{"formula": "Nb4Al intermetallic", "sg": "Fmmm, No. 69", "xc": "optB88-vdW", "remark": "doubtful: it includes the strain energy of another functional's geometry", "formation energy [eV/atom]": -0.1}
{"formula": "L12 FePd3", "xc": "r2SCAN+SOC", "magnetic moment [μB/atom]": 1.1, "measured": "saturation moment per atom = 1.06 μB (Cu3Au type, 300 K)"}
{"formula": "HfNbS3Te", "sg": "P3m1, No. 156", "case": "-0.75% uniaxial deformation along [1-100]", "xc": "rev-vdW-DF2", "volume [Å³/atom]": 22}
{"formula": "europium diselenide", "sg": "P4/nmm, No. 129", "xc": "r²SCAN", "volume [Å³/atom]": 25}
{"formula": "FeMnNi3 intermetallic", "sg": "Cmcm, No. 63", "xc": "GGA-PBEsol", "remark": "doubtful: the run may have ended in a false, metastable or unconverged electronic or spin state", "density of states within about 0.2 eV of the Fermi level [states/eV per atom]": 0.887, "spin polarisation near the Fermi level [%]": -44.04, "largest spin moment on one atom [μB]": 3.201}
{"formula": "scheelite-type calcium wolframate", "case": "-3% uniaxial deformation along [001]", "xc": "r²SCAN", "energy relative to the unstrained cell [meV/atom]": 4.853, "uniaxial stress, positive in tension [GPa]": -3.769}
{"formula": "WCrNi6 intermetallic", "sg": "Pmm2, No. 25", "case": "+1% uniaxial deformation along [010]", "xc": "SevenNet-0 (machine-learned potential)", "volume [Å³/atom]": 12}
{"formula": "Ni2Au2Sn3 intermetallic", "sg": "Amm2, No. 38", "xc": "GGA-PBEsol", "volume [Å³/atom]": 19}